Computed values

When OsGd₂LiO₆ [P2₁/c, #14] is calculated with r2SCAN, the largest spin moment within a sphere is 6.85 μB and the best other order less best altermagnet is -3.8 meV per magnetic atom.